At the revPBE level, tetragonal ordered Mg0.5Zn0.5Te [P-4m2] (remark: doubtful: it includes the strain energy of another functional's geometry) shows an energy relative to the composition-weighted average of MgTe and ZnTe in their F-43m forms of 23.25 meV/atom.